La8Ni5Al3I3 in P-6m2 by r2SCAN => E_f -0.72 eV per atom
rhombohedral C2OSi2 in R-3m, No. 166 by PBE => E_f -0.73 eV per atom
monoclinic Ag3F7Si in Cm, No. 8 by HSE06 => E_f -2.13 eV per atom
orthorhombic BaHf2N5Nb in Immm, No. 71 by r2SCAN => E_f -1.42 eV per atom
BaAcScHfO6 in I-4 by r2SCAN => E_f -3.72 eV per atom
orthorhombic Cs2Rb2Sn9 in Imm2, No. 44 by PBE => E_f -0.24 eV per atom
triclinic LuMgO6V2 in P1, No. 1 by HSE06 => E_f -2.92 eV per atom
orthorhombic CaGe3Rh5 in Cmcm, No. 63 by r2SCAN => E_f -0.54 eV per atom